DFT results

compound	symmetry	method	result
O8 S2 Sn1	P21/c	r2SCAN shifted to the HSE06 gap	direct absorption edge (α = 1 μm⁻¹) 5.46 eV; calculated absorption onset energy minus bandgap 0.55 eV; direct absorption edge (α = 10 μm⁻¹) 6.21 eV; direct absorption coefficient at 589 nm 0.00 per μm; ideal solar cell efficiency η (thickness L = 0.5 μm, direct absorption) 0.0 %
Br4 O2 Pu1 Rb2	C2/m	r2SCAN+rVV10	electron effective mass m* 14.00 m_e
Ba3Fe2WO9	P63mc	r2SCAN+U	V/N 13.7 A^3/atom
Cu1 Tc2 Zr3	P4/mmm	DFT-r2SCAN	free-carrier plasma frequency 4.97 eV; root mean square (RMS) electron velocity on the Fermi surface 4.74 ×10⁵ m/s; electrical resistivity times electron MFP 10.0 ×10⁻¹⁶ Ω m²; lowest free-carrier plasma energy 4.71 eV; largest principal plasma frequency 5.47 eV; ρ × λ (best axis) 8.58 ×10⁻¹⁶ Ω m²
As2 Ga2 K2 O1	C2/m	DFT-r2SCAN	average K Bader charge 0.80 e; average Ga Bader charge 0.98 e; average As Bader charge -1.09 e; average O Bader charge -1.37 e
C1 La3 O2	Fddd	DFT-r2SCAN	La 5d orbital occupancy per atom 1.6; centre of gravity of the occupied La 5d states with respect to the Fermi energy -2.76 eV; La 4f orbital occupancy per atom 0.2; centre of gravity of the occupied La 4f states with respect to the Fermi energy -2.64 eV; C 2p orbital occupancy per atom 3.1; centre of gravity of the occupied C 2p states with respect to the Fermi energy -1.48 eV
Am1 C1 Na1 O5	P63/mmc	DFT-r2SCAN	magnetization 0.45 T
Ba2 O6 U1 V1	R-3m	r2SCAN+U shifted to the HSE06 gap	real part of the refractive index at 589 nm with the electric field perpendicular to c 2.22; refractive index for 589 nm light polarised parallel to the c-axis 2.21
CeZnN2	R-3m	DFT-r2SCAN	average Ce Bader charge 2.14 e; average Zn Bader charge 0.84 e; average N Bader charge -1.49 e
C5H8AgBrN2	C2/c	r2SCAN+rVV10	H 1s orbital occupancy per atom 0.7; DOS-weighted average of E − E_VBM over occupied H 1s states -6.05 eV; Br 4p orbital occupancy per atom 5.6; DOS-weighted average of E − E_VBM over occupied Br 4p states -1.90 eV
Br3 Cs8 I5	R-3m	r2SCAN+rVV10	formation energy per atom -1.85 eV per atom
Si2 Sr2 Tl1	Cmmm	DFT-r2SCAN	hyperbolic window width 0.17 eV; mean imaginary part of the interband dielectric function from 800 to 2500 nm 12
MoFe4Al3	P4/mmm	DFT-r2SCAN	density of electronic states at εF 0.56 per eV per atom
Hf1 Se6 Tl2 U2	C2/m	r2SCAN+rVV10	E_hull 44 meV atom⁻¹; energy of cohesion 4.87 eV per atom; mass density 7.65 g cm⁻³; formation energy E_f calculated with spin–orbit coupling (SOC) -1.221 eV per atom
P1 S3 Y4	Pm-3m	DFT-r2SCAN	formation energy per atom -2.21 eV per atom
NaPaNp2O8	C2	DFT-HSE06	calculated minimum vertical gap between the valence and conduction bands 3.27 eV
La1 Mg3 Rh4	P4/mmm	DFT-r2SCAN	intensity reflection coefficient at 450 nm 53 %; intensity reflection coefficient at 550 nm 54 %; intensity reflection coefficient at 633 nm 56 %; intensity reflection coefficient at 650 nm 57 %
Al4 Y1 Zr1	F-43m	DFT-r2SCAN	intensity reflection coefficient at 450 nm 56 %; intensity reflection coefficient at 550 nm 60 %; intensity reflection coefficient at 633 nm 60 %; intensity reflection coefficient at 650 nm 59 %
VNi	Pmma	DFT-r2SCAN	density of electronic states at εF 0.58 per eV per atom
RbVO2(IO3)2	P-1	r2SCAN with spin–orbit coupling	r2SCAN+SOC band gap 3.09 eV
Tl2AgPuCl6	P21/c	r2SCAN+U	Pu magnetic moment 4.72 μB
Cr1 F6 Ra2	Cmce	r2SCAN+U	formation energy per atom -3.65 eV per atom
Cl4 K2 Mg1	I4/mmm	r2SCAN+rVV10	bulk modulus divided by modulus of rigidity 2.12; longitudinal sound velocity 4.52 km s⁻¹; sound velocity vT (shear mode) 2.43 km s⁻¹; average speed of sound 2.71 km s⁻¹; ΘD 271 K; minimum lattice thermal conductivity 0.59 W m⁻¹ K⁻¹
I1 Pb2 Sb1	R-3m	DFT-HSE06	calculated band-gap energy 0.16 eV